First-principles data

Calculations on Cs₃ICl₂ [P4/mmm] with r2SCAN yield a r2SCAN high-frequency relative permittivity of 2.95.